PBEsol+SOC gives MnCa₂O₃ (P3̄m1, #164) a largest local magnetic moment (spin contribution) of 4.432 μ_B and a largest orbital moment magnitude on any atom of 0.001 μ_B.
rMS-RPBEl gives a neutral Mg antisite on the Pd site in PdMg₅ (P31m, #157) (72-atom supercell, Mg-rich conditions) (remark: doubtful: it includes the strain energy of another functional's geometry) a ΔEf of 0.32 eV.
r²SCAN gives Ga on the Mg site in rocksalt MgO (dopant: Ga, 6.25%) a cell length a of 4.225 Å, a mean dopant-site bond length (CN = 6) of 2.185 Å and a relative change in mean atomic volume of 2.153 %.
r2SCAN+SOC gives a (110)-oriented AlW₄Ta₅ surface (P4/mmm, #123) (slab thickness = 4.6 Å) a work function Φ of 4.78 eV.